Computed values

[HSE06-D3(BJ)//r2SCAN+rVV10] amorphous InGaZnO4 with 6.9 OH/nm², reaction O-[C3H9Si]* + Hf(NMe2)4 → O-Hf(NMe2)3* + [C3H9Si]NMe2 (Hf(NMe2)4 = tetrakis(dimethylamido)hafnium) at a full inhibitor layer of (dimethylamino)trimethylsilane (bound by SiMe3(NMe2) + H* → SiC3H9* + C2H7N; 3.4 per nm²), less one molecule per cell,, 1.16 nm² cell (remark: not checked against measurements; one patch of a glass that a learned potential made; the slab has a lower form): ΔETS (vs. separated reactants) = 1.90 eV, barrier height measured from the adsorbed state = 2.78 eV, ΔE_rxn (separated reactants → adsorbed products) = 1.35 eV, reaction energy from the separated reactants to the separated products = -0.03 eV
[ωB97X-D3(BJ)] gaseous HfI2, name: hafnium diiodide: ZPE = 0.028 eV